{"formula": "BaAl2Ti2O8", "sg": "P-3", "case": "(0001) surface", "xc": "DFT (r2SCAN)", "ionization potential [eV]": 5.33}
{"formula": "Zr3WN6", "sg": "Iba2", "xc": "DFT (r2SCAN)", "shear modulus μ [GPa]": 91, "tensile modulus [GPa]": 229}